Simulation summary

2H-MoSe2:O (P63/mmc, [O] = 6.7×10²⁰ cm⁻³, 2.08% of Se sites) (periodically doped bulk layered solid, neutral dopants, cell held at the pristine r2SCAN+rVV10 size and shape, no spin-orbit interaction) was studied in HSE06 on r2SCAN+rVV10 geometries (remark: not checked against measurements), where its separation above the conduction band edge of the valley at 0.25 of the way from K to H, undoped host equals 0.171 eV, its change upon doping in the energy offset from the CBM of the conduction valley at fractional position 0.25 on the path from K to H equals -0.079 eV, its E_VBM − Ev(K) in the undoped host equals 0.272 eV and its doped-minus-undoped depth of the valence valley at K below the valence band edge equals 0.061 eV.